Within r2SCAN+rVV10, amorphous Zn62Ge30In8 oxide (remark: a learned potential made the glass) is found to have a harmonic vibrational heat capacity per unit mass at 500 K of 0.562 kJ/(kg K) and a harmonic vibrational heat capacity per unit mass at 600 K of 0.580 kJ/(kg K).
amorphous Al39Zn35In26 oxide was studied in r2SCAN+rVV10 (remark: a learned potential made the glass), where its harmonic vibrational heat capacity per unit mass at 500 K equals 0.605 kJ/(kg K) and its harmonic vibrational heat capacity per unit mass at 600 K equals 0.628 kJ/(kg K).
Within r2SCAN+rVV10, non-crystalline Si47N43O10 (mass density 2.589 g cm⁻³) (remark: a learned potential made the glass) is found to have a harmonic vibrational heat capacity per unit mass at 500 K of 0.955 kJ/(kg K) and a harmonic vibrational heat capacity per unit mass at 600 K of 1.02 kJ/(kg K).
Within DFT (r2SCAN), a-Ni80Pd20 (at.%) (remark: a learned potential made the glass) is found to have a harmonic vibrational heat capacity per unit mass at 100 K of 0.218 kJ/(kg K), a harmonic vibrational heat capacity per unit mass at 150 K of 0.283 kJ/(kg K), a harmonic vibrational heat capacity per unit mass at 200 K of 0.314 kJ/(kg K), a harmonic vibrational heat capacity per unit mass at 250 K of 0.331 kJ/(kg K), a harmonic vibrational heat capacity per unit mass at 300 K of 0.341 kJ/(kg K) and a harmonic vibrational heat capacity per unit mass at 400 K of 0.351 kJ/(kg K).
a-Fe64Ni21B15 was studied in DFT (r2SCAN) (remark: a learned potential made the glass), where its harmonic vibrational heat capacity per unit mass at 500 K equals 0.479 kJ/(kg K) and its harmonic vibrational heat capacity per unit mass at 600 K equals 0.486 kJ/(kg K).
Within r2SCAN+rVV10, amorphous B53P26Si21 oxide (remark: a learned potential made the glass) is found to have a harmonic vibrational heat capacity per unit mass at 500 K of 1.07 kJ/(kg K) and a harmonic vibrational heat capacity per unit mass at 600 K of 1.15 kJ/(kg K).
amorphous Ge10Te77Se13 was studied in r2SCAN+rVV10 (remark: a learned potential made the glass), where its harmonic vibrational heat capacity per unit mass at 100 K equals 0.176 kJ/(kg K), its harmonic vibrational heat capacity per unit mass at 150 K equals 0.195 kJ/(kg K), its harmonic vibrational heat capacity per unit mass at 200 K equals 0.203 kJ/(kg K), its harmonic vibrational heat capacity per unit mass at 250 K equals 0.207 kJ/(kg K), its harmonic vibrational heat capacity per unit mass at 300 K equals 0.209 kJ/(kg K) and its harmonic vibrational heat capacity per unit mass at 400 K equals 0.212 kJ/(kg K).
non-crystalline Si45N55 (at.%, mass density 3.076 g cm⁻³) was studied in r2SCAN+rVV10 (remark: a learned potential made the glass), where its harmonic vibrational heat capacity per unit mass at 100 K equals 0.153 kJ/(kg K), its harmonic vibrational heat capacity per unit mass at 150 K equals 0.306 kJ/(kg K), its harmonic vibrational heat capacity per unit mass at 200 K equals 0.452 kJ/(kg K), its harmonic vibrational heat capacity per unit mass at 250 K equals 0.581 kJ/(kg K), its harmonic vibrational heat capacity per unit mass at 300 K equals 0.690 kJ/(kg K) and its harmonic vibrational heat capacity per unit mass at 400 K equals 0.851 kJ/(kg K).
non-crystalline (SiO2)0.734(Al2O3)0.107(P2O5)0.077(MgO)0.083 was studied in r2SCAN+rVV10 (remark: a learned potential made the glass), where its harmonic vibrational heat capacity per unit mass at 500 K equals 0.977 kJ/(kg K) and its harmonic vibrational heat capacity per unit mass at 600 K equals 1.04 kJ/(kg K).
non-crystalline Si16Sb20Se64 was studied in r2SCAN+rVV10 (remark: a learned potential made the glass), where its harmonic vibrational heat capacity per unit mass at 100 K equals 0.209 kJ/(kg K), its harmonic vibrational heat capacity per unit mass at 150 K equals 0.248 kJ/(kg K), its harmonic vibrational heat capacity per unit mass at 200 K equals 0.270 kJ/(kg K), its harmonic vibrational heat capacity per unit mass at 250 K equals 0.283 kJ/(kg K), its harmonic vibrational heat capacity per unit mass at 300 K equals 0.292 kJ/(kg K) and its harmonic vibrational heat capacity per unit mass at 400 K equals 0.301 kJ/(kg K).
non-crystalline B45C37H18 (mass density 2.397 g cm⁻³) was studied in r2SCAN+rVV10 (remark: a learned potential made the glass; the glass is under strong stress), where its harmonic vibrational heat capacity per unit mass at 500 K equals 1.64 kJ/(kg K) and its harmonic vibrational heat capacity per unit mass at 600 K equals 1.84 kJ/(kg K).
Within r2SCAN+rVV10, non-crystalline Ga12Ge46Sb11Se31 (remark: a learned potential made the glass) is found to have a harmonic vibrational heat capacity per unit mass at 100 K of 0.213 kJ/(kg K), a harmonic vibrational heat capacity per unit mass at 150 K of 0.258 kJ/(kg K), a harmonic vibrational heat capacity per unit mass at 200 K of 0.279 kJ/(kg K), a harmonic vibrational heat capacity per unit mass at 250 K of 0.290 kJ/(kg K), a harmonic vibrational heat capacity per unit mass at 300 K of 0.297 kJ/(kg K) and a harmonic vibrational heat capacity per unit mass at 400 K of 0.304 kJ/(kg K).
amorphous Sn45Al28In27 oxide was studied in r2SCAN+rVV10 (remark: a learned potential made the glass), where its harmonic vibrational heat capacity per unit mass at 500 K equals 0.501 kJ/(kg K) and its harmonic vibrational heat capacity per unit mass at 600 K equals 0.519 kJ/(kg K).
non-crystalline (B2O3)0.429(SiO2)0.571 was studied in r2SCAN+rVV10 (remark: a learned potential made the glass), where its harmonic vibrational heat capacity per unit mass at 100 K equals 0.311 kJ/(kg K), its harmonic vibrational heat capacity per unit mass at 150 K equals 0.460 kJ/(kg K), its harmonic vibrational heat capacity per unit mass at 200 K equals 0.592 kJ/(kg K), its harmonic vibrational heat capacity per unit mass at 250 K equals 0.708 kJ/(kg K), its harmonic vibrational heat capacity per unit mass at 300 K equals 0.810 kJ/(kg K) and its harmonic vibrational heat capacity per unit mass at 400 K equals 0.975 kJ/(kg K).
a-Fe63Zr20P17 was studied in DFT (r2SCAN) (remark: a learned potential made the glass), where its harmonic vibrational heat capacity per unit mass at 100 K equals 0.232 kJ/(kg K), its harmonic vibrational heat capacity per unit mass at 150 K equals 0.311 kJ/(kg K), its harmonic vibrational heat capacity per unit mass at 200 K equals 0.351 kJ/(kg K), its harmonic vibrational heat capacity per unit mass at 250 K equals 0.374 kJ/(kg K), its harmonic vibrational heat capacity per unit mass at 300 K equals 0.388 kJ/(kg K) and its harmonic vibrational heat capacity per unit mass at 400 K equals 0.402 kJ/(kg K).
Within r2SCAN+rVV10, non-crystalline (ZrO2)0.802(Al2O3)0.198 (remark: a learned potential made the glass) is found to have a harmonic vibrational heat capacity per unit mass at 500 K of 0.625 kJ/(kg K) and a harmonic vibrational heat capacity per unit mass at 600 K of 0.649 kJ/(kg K).